Calculated properties

With MACE-MPA-0 (machine-learned potential), we obtain for NaCaLaBr6 [P3] (keeping the NaPbLaBr6 lattice) an elastic stiffness constant C44 of 14.21 GPa, a VRH Poisson's ratio of 0.339, a polycrystalline longitudinal sound velocity of 3.054 km/s, a transverse elastic wave velocity in the polycrystal of 1.508 km/s and a Debye temperature derived from elastic moduli of 162.8 K.
With r2SCAN meta-GGA, we obtain for ZrPdCuIn [F-43m] an elastic stiffness constant C44 of 71.86 GPa, a VRH Poisson's ratio of 0.360, a polycrystalline longitudinal sound velocity of 4.676 km/s, a transverse elastic wave velocity in the polycrystal of 2.186 km/s and a Debye temperature derived from elastic moduli of 284.1 K.
With MACE-MPA-0 (machine-learned potential), we obtain for FeNi6Ge [P4/mmm] an elastic stiffness constant C44 of 116.7 GPa, a VRH Poisson's ratio of 0.307, a polycrystalline longitudinal sound velocity of 5.951 km/s, a transverse elastic wave velocity in the polycrystal of 3.143 km/s and a Debye temperature derived from elastic moduli of 466.2 K.
Calculations on MgIn2Se4 [I-4] with PET-OMat-S+D3(BJ) (machine-learned potential) yield an elastic stiffness constant C44 of 23.23 GPa, a VRH Poisson's ratio of 0.288, a polycrystalline longitudinal sound velocity of 3.242 km/s, a transverse elastic wave velocity in the polycrystal of 1.769 km/s and a Debye temperature derived from elastic moduli of 193.8 K.
With PET-OMat-S (machine-learned potential), we obtain for Zr2PtNiSi2 [R3m] an elastic stiffness constant C44 of 79.40 GPa, a VRH Poisson's ratio of 0.263, a polycrystalline longitudinal sound velocity of 5.557 km/s, a transverse elastic wave velocity in the polycrystal of 3.153 km/s and a Debye temperature derived from elastic moduli of 400.1 K.
Calculations on Co2IrSi2 [P3m1] with PET-OMat-S (machine-learned potential) yield an elastic stiffness constant C44 of 81.61 GPa and a VRH Poisson's ratio of 0.412.
With PET-MAD-S 1.6 (machine-learned potential), we obtain for V6Ga2C [I4/mmm] an elastic stiffness constant C44 of 106.3 GPa, a VRH Poisson's ratio of 0.317, a polycrystalline longitudinal sound velocity of 6.473 km/s, a transverse elastic wave velocity in the polycrystal of 3.348 km/s and a Debye temperature derived from elastic moduli of 477.0 K.
With PET-OMat-S (machine-learned potential), we obtain for Ta2In [I4/mmm] an elastic stiffness constant C44 of 100.1 GPa and a VRH Poisson's ratio of 0.291.
With Stillinger-Weber (force field), we obtain for Cd4STe3 [P3m1] an elastic stiffness constant C44 of 21.18 GPa, a VRH Poisson's ratio of 0.287, a polycrystalline longitudinal sound velocity of 3.688 km/s, a transverse elastic wave velocity in the polycrystal of 2.015 km/s and a Debye temperature derived from elastic moduli of 211.8 K.
With MACE-MPA-0 (machine-learned potential), we obtain for GdSH [P-6m2] an elastic stiffness constant C44 of 58.02 GPa, a VRH Poisson's ratio of 0.197, a polycrystalline longitudinal sound velocity of 5.065 km/s, a transverse elastic wave velocity in the polycrystal of 3.112 km/s and a Debye temperature derived from elastic moduli of 408.0 K.
With SevenNet-0 (machine-learned potential), we obtain for UCuAs2 [P4/nmm] an elastic stiffness constant C44 of 26.38 GPa, a VRH Poisson's ratio of 0.383, a polycrystalline longitudinal sound velocity of 3.766 km/s, a transverse elastic wave velocity in the polycrystal of 1.640 km/s and a Debye temperature derived from elastic moduli of 208.4 K.
Calculations on ScHgIn2 [P4/mmm] with MACE-MPA-0 (machine-learned potential) yield an elastic stiffness constant C44 of 30.76 GPa, a VRH Poisson's ratio of 0.318, a polycrystalline longitudinal sound velocity of 3.257 km/s, a transverse elastic wave velocity in the polycrystal of 1.682 km/s and a Debye temperature derived from elastic moduli of 197.6 K.
With PET-OMat-S (machine-learned potential), we obtain for ScIrNiGa [P63mc] an elastic stiffness constant C44 of 41.65 GPa, a VRH Poisson's ratio of 0.348, a polycrystalline longitudinal sound velocity of 4.514 km/s, a transverse elastic wave velocity in the polycrystal of 2.180 km/s and a Debye temperature derived from elastic moduli of 290.5 K.
Calculations on Al8Ge [I4/mmm] with PET-MAD-S 1.6 (machine-learned potential) yield an elastic stiffness constant C44 of 29.00 GPa, a VRH Poisson's ratio of 0.362, a polycrystalline longitudinal sound velocity of 5.888 km/s, a transverse elastic wave velocity in the polycrystal of 2.735 km/s and a Debye temperature derived from elastic moduli of 362.7 K.
Calculations on LaCdPSe [R-3m] (keeping the LaCdPS lattice) with SevenNet-0 (machine-learned potential) yield an elastic stiffness constant C44 of 28.59 GPa, a VRH Poisson's ratio of 0.371, a polycrystalline longitudinal sound velocity of 4.082 km/s, a transverse elastic wave velocity in the polycrystal of 1.848 km/s and a Debye temperature derived from elastic moduli of 212.3 K.
With SevenNet-0 (machine-learned potential), we obtain for RuIr6Ni [P4/mmm] an elastic stiffness constant C44 of 95.66 GPa, a VRH Poisson's ratio of 0.400, a polycrystalline longitudinal sound velocity of 4.662 km/s, a transverse elastic wave velocity in the polycrystal of 1.903 km/s and a Debye temperature derived from elastic moduli of 265.6 K.